isolated neutral Fe–Cs atom pair, lowest electronic state found / scalar-relativistic r2SCAN / gap from the lowest to the next electron configuration found with the atoms 1.3 Å apart 0.56 eV / gap from the lowest to the next electron configuration found with the atoms 1.4 Å apart 0.84 eV / gap from the lowest to the next electron configuration found with the atoms 1.8 Å apart 0.31 eV / gap from the lowest to the next electron configuration found with the atoms 2 Å apart 0.12 eV / gap from the lowest to the next electron configuration found with the atoms 2.2 Å apart 0.22 eV / gap from the lowest to the next electron configuration found with the atoms 2.4 Å apart 0.18 eV
amorphous Si$_3$N$_4$, surface groups: 4.3 NH$_2$/nm² + 4.3 NH/nm², reaction C3H7Cl2Si* + H* → C3H8 + Cl2Si* at a full inhibitor layer of trichloro(propyl)silane (bound by Si(nPr)Cl3 + H* → SiC3H7Cl2* + HCl; 2.6 per nm²), 1.16 nm² cell / transition-state theory on ωB97M-V//r2SCAN+rVV10 (remark: r2SCAN+rVV10 missed its lab check on layers' densities and losses; its edge-sharing tetrahedra may be unusually reactive; one patch of a glass that a learned potential made; the loss may only thin the layer; the slab has a lower form; with estimated vibrations) / log10 of the net rate per site in s⁻¹ at 150 °C, ignoring competing reactions -27.9 / log10 of the net rate per site in s⁻¹ at 250 °C, ignoring competing reactions -20.0 / log10 of the net rate per site in s⁻¹ at 350 °C, ignoring competing reactions -14.6 / log10 of the net rate per site in s⁻¹ at 450 °C, ignoring competing reactions -10.7
LuRh4B4 (P42/nmc), r2SCAN structure / PBEsol + Boltzmann transport with a constant mean free path (remark: the same calculation in r2SCAN missed its lab check) / 295 K Hall concentration (unsigned, from the mean Hall coefficient) 5.47 ×10²² cm⁻³ / Hall-effect mobility at 295 K per nm of carrier mean free path 0.843 cm²/Vs
Si(110) surface with its remaining dangling bonds terminated by H, reaction Br* + H* → HBr(g) (recombinative desorption) at two bonded surface atoms (Si-Br and Si-H), 1.25 nm² cell / transition-state theory on r2SCAN+rVV10 (remark: this method missed its lab check on barriers; the products lie above the transition state; the saddle may be that of another motion) / log10 of k in 1/s for the activated step at a temperature of 400 °C -7.9 / log10 of k in 1/s for the activated step at a temperature of 600 °C -3.0 / log10 of k in 1/s for the activated step at a temperature of 800 °C 0.1 / log10 of k in 1/s for the activated step at a temperature of 1000 °C 2.2
one added water molecule (whole or as two hydroxyls) in amorphous Ga-Zn oxide (Ga:Zn = 1:2), at a site beside a void where it rests at charge 0 as two hydroxyls, with O bonded to Ga at 1.90 Å, Zn at 2.02 Å, Zn at 2.43 Å, and O bonded to Zn at 1.96 Å, Zn at 1.97 Å / DD-PBE0 (remark: a learned potential made the glass; not checked against measurements, and a related check on crystals missed; one site in one model) / energy of two hydroxyls relative to the intact molecule -0.41 eV
wurtzite Ga0.75Sc0.25N with In on 12.5% of the cation sites, stress-free, one quasi-random Ga30Sc12In6N48 cell / r2SCAN+rVV10 / Bader charge of Ga (average) 1.64 e / Bader charge of In (average) 1.55 e / Bader charge of Sc (average) 1.90 e / Bader charge of N (average) -1.70 e
adsorbate-free W(110), 0.85 nm² cell / rev-vdW-DF2//r2SCAN+rVV10 / work function (WF) 5.00 eV
reaction Si(CH$_3$)$_3$(OSi(OH)$_3$) + H$_2$O$_2$ → Si(CH$_3$)$_3$(OOH) + Si(OH)$_4$ in aqueous solution, undissociated molecules at 1 mol/L in pure water, no explicit solvent / LC-ωPBE-D3(BJ)/SMD//B3LYP-D4 (remark: checked against only a few measurements) / G(products) − G(reactants) at 25 °C 22.9 kJ mol⁻¹
Cu adatom on the (311) surface of fcc Cu, ideal cut / PBEsol + transition-state theory with r2SCAN vibrations (remark: the same calculation in r2SCAN missed its lab check) / log₁₀(D$_∥$ / cm² s⁻¹) of the defect at 300 °C, parallel to [0-11] -5.5 / log10 surface mass diffusivity δD [cm³/s], [0-11] direction, 100 °C -18.3 / log10 surface mass diffusivity δD [cm³/s], [0-11] direction, 300 °C -15.5 / log10 surface mass diffusivity δD [cm³/s], [0-11] direction, 400 °C -14.7
CH3NHCH2 adsorbed on Al/Co-terminated CoAl(110) / r2SCAN+rVV10//rev-vdW-DF2 (remark: the same calculation in rev-vdW-DF2 missed its lab check; the slab's lower magnetic state isn't used) / ΔE$_{form}$ with CH$_4$, NH$_3$ and H$_2$ gases as the energy reference 1.25 eV
reaction cod* + O* → cyclo[CCH2CH2CHCHCH2CH2CH]* + OH* on Ru(0001), cod: 1,5-cyclooctadiene / r2SCAN+rVV10//rev-vdW-DF2 (remark: the same calculation in rev-vdW-DF2 missed its lab check) / E$_a$ relative to separately adsorbed reactants 1.35 eV
the gas-phase reaction HfCl3(OEt) → HfCl3(OH) + C2H4 / ωB97M(2)//PBE0-D3(BJ) (remark: not checked against measurements) / Δ‡H at 298 K (one step) 254.8 kJ mol⁻¹
amorphous Al$_2$O$_3$ surface with an OH density of 7.2 nm⁻², HfI4 adsorbed, 1.11 nm² cell / r2SCAN+rVV10 (remark: includes a surface proton's move; one patch of a glass that a learned potential made; the slab has a lower form) / change in surface dipole moment per simulation cell upon adsorption (positive when its positive end faces outward) -0.98 e Å / zero-point energy correction to the adsorption energy 0.04 eV / ΔS$_{ads}$ (harmonic, 250 °C, 1 bar) -212 J/(mol K)
monoclinic hafnium dioxide, carbon interstitial, net spin 0 μB at charge 0 and 1 μB at charge -1, in a metastable form at charge -1 / DD-r2SCAN (remark: one charge is never the lowest (negative U)) / trap level E$_t$ − E$_v$ (0/-) 4.79 eV / trap depth E$_c$ − E$_t$ (0/-) 1.79 eV
orthorhombic titanium monosilicide (Pnma), unsupported 1.25-nm-thick nanosheet with (001) faces, made, 20 atomic layers, both faces Si/Ti-terminated and cut 1.13 Å above the next Si/Ti layer / RPBE on rescaled r2SCAN geometries (remark: this method missed its lab check on elements' work functions) / WF 3.78 eV
AlN (P63mc), ordered alloy with S on 1 of 8 N sites, wurtzite structure, neutral Al8N7S cell of symmetry P3m1 / RPBE / mean a-axis lattice parameter in terms of the host cell 3.228 angstrom / mean cell parameter c, normalised to the host cell 5.234 angstrom
(101) face of alpha-cristobalite SiO$_2$ carrying 4.9 hydroxyls per square nanometre as single silanols, F atom (bonded to Nb) of intact adsorbed NbF5, coverage 0.61 per nm² / r2SCAN+rVV10 / F-Nb bond distance 1.84 angstrom / height above the topmost non-hydrogen atom of the adsorbate-free surface 3.8 angstrom
Si-doped, O-deficient polar orthorhombic Pca2_1 HfO$_2$ with Si on 3.12% of cation sites and uncompensated vacancies on 1.56% of O sites, stress-free, one quasi-random Hf31SiO63 cell, uniform polarization reversal through the tetragonal structure / LDA (remark: not checked against measurements) / energy barrier to polarisation reversal, ΔE$_b$ 57.7 meV per formula unit / energy of the polarization-reversed state with respect to the starting state, for a fixed dopant arrangement 14.5 meV per formula unit / P$_s$ = ΔP/2 along the c axis 53.6 μC/cm2
cleavage of the PH$_2$–Br bond in gas-phase PH$_2$Br / B2GP-PLYP-D3(BJ)//ωB97X-D3(BJ) (remark: not checked against measurements) / bond dissociation energy (BDE) at 0 K 2.64 eV
trigonal Al$_3$Ni$_2$ (P-3m1), random vacancies on the Ni sublattice, 12.0 per 100 lattice sites, or 30% of the Ni sites / LDA on PBEsol geometries / N(E$_F$) 0.34 states/(eV atom)
formation of the ReO$_2$(NH$_2$)⁺/O⁻ ion pair in electron collisions with free ReO$_3$(NH$_2$) molecules / B2GP-PLYP-D3(BJ)//ωB97X-D3(BJ) (remark: not checked against measurements) / 0 K thermochemical threshold energy 13.50 eV
surface reaction CH$_3$C(O)CC(CH$_3$)O_ads → CH$_3$CCC(CH$_3$)O_ads + O_ads on single-crystal Mo(110) / RPBE//rev-vdW-DF2 (remark: not checked against measurements) / ΔE of reaction with adsorbates at infinite separation -1.64 eV
amorphous In-Ga-Zn oxide (In:Ga:Zn = 1:4:1), In atom (neighbours O at 2.02, 2.06, 2.08, 2.20 and 2.56 Å; nearest metal Ga at 3.33 Å), defect-free, quenched sample 1 / r²SCAN (remark: not checked against measurements; a learned potential made the glass) / In 1s XPS binding energy shift (initial-state approximation) referenced to the mean of all In sites in the defect-free film 0.12 eV
bare TiN(100), reaction [C2H2N3]* + Ru(EtCp)2 → EtCp* + [C2H2N3]Ru(EtCp)* (Ru(EtCp)2 = bis(ethylcyclopentadienyl)ruthenium) at a full inhibitor layer of 1,2,4-triazole (bound by triazole → C2H2N3* + ½ H2; 5.6 per nm²), 1.78 nm² cell / optB88-vdW//r2SCAN+rVV10 (remark: not checked against measurements; from a constrained structure, not a true saddle) / transition-state energy referenced to the reactants at infinite separation 7.87 eV / transition-state energy relative to the adsorbed state 9.07 eV
bare cobalt(0001), tricarbonyl(trimethylenemethane)ruthenium adsorbed on a full inhibitor layer of butanethiol (bound by BuSH → C4H9S* + ½ H2; 6.1 per nm²), 1.47 nm² cell / optB88-vdW//r2SCAN+rVV10 (remark: not checked against measurements) / E$_{ads}$ of the molecule (negative = bound) -0.38 eV
Si$_2$N$_2$O (amorphous), reaction Si-N + H2 → Si-H + H-N of one molecule with one Si-N bond, mean over 3 typical bonds / r2SCAN+rVV10 (remark: barely checked against measurements; a learned potential made the glass; probably about 0.2 eV too low, to judge by coupled cluster on molecules; at some sites the attacked bond doesn't fully break) / relative TS energy ΔE$_{TS}$ (w.r.t. the gas-phase reactant and guest-free glass) 2.82 eV / E$_{act}$ with respect to the molecule's most favorable state next to the bond 2.27 eV
formation of the WSCl⁺/Cl⁻ ion pair in electron collisions with free WSCl$_2$ molecules / ωB97M-V//ωB97X-D3(BJ) (remark: not checked against measurements; a ground state's spin is unsure) / 0 K thermochemical threshold energy 9.25 eV
hexagonal indium(III) nitride, titanium interstitial / HSE06 + a hydrogenic model with r2SCAN's band mass (remark: an unsure finite-size correction; a lower state may be missing; less sure for a partly filled d or f shell; this method missed its lab check) / trap level E$_t$ − E$_v$ (4+/3+) 0.59 eV / trap depth E$_c$ − E$_t$ (4+/3+) 0.09 eV / trap level E$_t$ − E$_v$ (3+/2+) 0.63 eV / trap depth E$_c$ − E$_t$ (3+/2+) 0.05 eV / trap level E$_t$ − E$_v$ (2+/+) 0.66 eV / trap depth E$_c$ − E$_t$ (2+/+) 0.02 eV
polar orthorhombic ZrO$_2$ with C substituting for 3.12% of the cations, stress-free, one quasi-random Zr31CO64 cell / r2SCAN+rVV10 / average Z*$_{Born}$(C) 2.54 e / average Z*$_{Born}$(Zr) 5.35 e / average Z*$_{Born}$(O) -2.63 e
Al$_2$SiO$_5$ (amorphous), one H2O molecule, at one cell's bottleneck, in a ring of 4 Al, 2 Si and 6 O atoms, centred 1.58 Å from the nearest atom of the undisturbed glass, closest contact H to O 1.35 Å / PBE0-D3(BJ) on r2SCAN+rVV10 geometries (remark: not checked against measurements; a learned potential made the glass; for the intact gas, which may also react with the glass; a lower path may be missing) / permeation barrier (highest point on the lowest-barrier path through the glass, relative to the free gas) 1.56 eV / E$_{TS}$ − E$_{min}$ for diffusion (TS: highest point of the easiest path through the glass, min: lowest-energy site) 2.66 eV
Si(OH)-Si + HF$_2$⁻ reaction in water (Si-Si dimer bond cleavage, H-capped nine-atom Si(100) cage model of silicon), 3 further explicit waters, etchant at 1 mol/L, associative path / ωB97M-V/SMD//B3LYP-D4 (remark: this method missed its lab check) / ΔG‡ at 25 °C (maximum rise in G from the reactants or any prior minimum) 49.8 kJ mol⁻¹ / base-10 logarithm of the per-bond Eyring rate in s⁻¹ at 25 °C and an etchant concentration of 1 mol L⁻¹ 4.1 / decimal logarithm of the second-order Eyring rate coefficient per bond in dm³ mol⁻¹ s⁻¹ at 25 °C and infinite dilution 4.1
gaseous PH(NHMe)2⁺, doublet, cation of: bis(methylamino)phosphine / ωB97X-D3(BJ) / distance between the central P atom and a coordinating H atom 1.417 angstrom / center-to-ligand d$_{min}$(P–N) 1.619 angstrom / maximum P–N distance (central atom to ligand) 1.630 angstrom / H-P-N bond angle (min.) 101 deg / ∠(H–P–N)_max 114 deg / nitrogen–phosphorus–nitrogen angle 110 deg